{"compound": "Sc3CP", "space_group": "Cmcm", "system": "(110) surface, 6.6 Å film", "method": "DFT-HSE06", "density of states within about 0.2 eV of the Fermi level [states/eV per atom]": 0.418}
{"compound": "La4ZrSc3Bi2Sb2", "space_group": "C2", "method": "DFT-PBEsol", "volume [Å³/atom]": 28}